First-principles data

compound	space group	theory	plasma energy of the free electrons [eV]
sodium zirconium selenide (Na₃Zr₄Se₇)	C2/m	r2SCAN, from the optical spectrum	1.91